## Au₄Ca₂CuSi₃ (space group P4̄m2, #115)
DFT-r2SCAN results
density of states at the Fermi level with spin-orbit coupling: 0.30 per eV per atom

## K2Ta3WO12 (space group R-3m)
DFT-r2SCAN results
density of states at the Fermi level with spin-orbit coupling: 0.38 per eV per atom
SOC-corrected cohesive energy: 6.33 eV per atom

## AuMgZr (space group P6̄2m, #189)
DFT-r2SCAN results
density of states at the Fermi level with spin-orbit coupling: 0.86 per eV per atom

## As₂PSn₃ (space group I4/mmm, #139)
DFT-r2SCAN results
density of states at the Fermi level with spin-orbit coupling: 0.32 per eV per atom

## La6RhIr2 (space group C2/c)
DFT-r2SCAN results
density of states at the Fermi level with spin-orbit coupling: 0.75 per eV per atom
SOC-corrected cohesive energy: 5.19 eV per atom

## IrPt₃Si₄ (space group Pm, #6)
DFT-r2SCAN results
density of states at the Fermi level with spin-orbit coupling: 0.22 per eV per atom
SOC-corrected cohesive energy: 5.77 eV per atom

## NiPdTe₂ (space group P1̄, #2)
DFT-r2SCAN results
density of states at the Fermi level with spin-orbit coupling: 0.48 per eV per atom

## Ni₂P₂Th (space group Pnma, #62)
DFT-r2SCAN results
density of states at the Fermi level with spin-orbit coupling: 0.48 per eV per atom

## AuCu₄Zn (space group P2₁/m, #11)
DFT-r2SCAN results
density of states at the Fermi level with spin-orbit coupling: 0.27 per eV per atom

## Fe₄IrNi₁₅ (space group P4/mmm, #123)
DFT-r2SCAN results
density of states at the Fermi level with spin-orbit coupling: 0.78 per eV per atom
SOC-corrected cohesive energy: 4.76 eV per atom

## Ba₂GaPt (space group P2₁/m, #11)
DFT-r2SCAN results
density of states at the Fermi level with spin-orbit coupling: 0.85 per eV per atom

## Zr3Ir2PdZnGa2 (space group Amm2)
DFT-r2SCAN results
density of states at the Fermi level with spin-orbit coupling: 0.47 per eV per atom